Calculated properties

rev-vdW-DF2 run on Al(C2H5)F2(a) → Al(C2H5)F(a) + F(a) on CoAl(110)-Al/Co finished: Al-F distance in the transition state (breaking bond) = 2.67 Å, magnitude of the transition state's imaginary frequency (rigid slab) = 118 cm-1, net Bader charge on the adsorbate in the transition state = -0.45 e, zero-point correction to the forward barrier = -0.02 eV
rev-vdW-DF2 run on surface reaction AlHF2_ads → AlHF_ads + F_ads on single-crystal W(110) finished: Al-F distance in the transition state (breaking bond) = 3.18 Å, magnitude of the transition state's imaginary frequency (rigid slab) = 76 cm-1, net Bader charge on the adsorbate in the transition state = -0.48 e, zero-point correction to the forward barrier = -0.02 eV